{"formula": "Ba2TlPCl2", "sg": "P-6m2", "case": "+4.5% biaxial strain in the (0001) plane, other dimensions held", "xc": "DFT-PBEsol", "strain energy [meV per atom]": 26.23, "half-trace of the in-plane stress tensor (compression negative) [GPa]": 2.669}